Compound; Symmetry; Case; Theory; Remark; Result
monoclinic HfZrS4 (hafnium zirconium sulfide); C2/m, no. 12; bismuth replacing zirconium, 25% Bi-doped; r²SCAN+D3(BJ); -; "a 13.35 Å; b 3.677 Å; c-axis length 6.375 Å; mean dopant–neighbour distance over the 6 closest atoms 2.676 Å; volume change per atom 2.125 %"
TiMoS4; P-6m2; Se substituting for S (next to 3 Ti), 1 in 16; PBE+D3(BJ); doubtful; electronic density of states near the Fermi level (within about 0.4 eV) 0.218 states/eV per atom
CdTe; -; (10-10) film, about 12 Å thick, with S for the outermost Te; DFT-PBE; -; conduction band minimum below the vacuum level 4.31 eV
PbSiC2; P3m1; -; PET-MAD-S 1.6+D3(BJ) (machine-learned potential); -; "Hill shear modulus 83.99 GPa; aggregate Young's modulus Y (VRH) 208.4 GPa; elastic stiffness coefficient c11 268.1 GPa; elastic stiffness coefficient c12 79.95 GPa; elastic stiffness coefficient c13 55.30 GPa; elastic stiffness coefficient c33 288.8 GPa"
monoclinic S6 Se1 Te1 Zn8; Cm, no. 8; -; DFT-PBEsol; -; average distance between Zn and its 4 nearest neighbours 2.377 Å
trigonal GaAlN2 (gallium aluminum nitride); P3m1, no. 156; oxygen replacing nitrogen (site 3 of 6), 1 of 24 replaced; RPBE; doubtful: it includes the strain energy of another functional's geometry; ΔE_sub -0.77 eV
trigonal Cd8 S4 Se3 Te1; P3m1, no. 156; -; PET-OMAD-S (machine-learned potential); -; "Hill shear modulus 14.98 GPa; aggregate Young's modulus Y (VRH) 41.07 GPa; elastic stiffness coefficient c11 73.40 GPa; elastic stiffness coefficient c12 45.12 GPa; elastic stiffness coefficient c13 38.59 GPa; elastic stiffness coefficient c33 85.51 GPa"
hexagonal Mo1 S3 Te1 W1; P-6m2, no. 187; bromine replacing sulfur (site 1 of 3), 1 of 18 replaced; PBE+D3(BJ); -; calculated energy of the lowest unoccupied state relative to the highest occupied state 0.000 eV